At the mBEEF level, monoclinic ZrTiW2C3 (space group Cm, monoclinic) shows a volume per atom of 12.0 A^3/atom.
At the rVV10 level, orthorhombic SiCl2F3I (space group Cmce, orthorhombic) shows a volume per atom of 22.5 A^3/atom.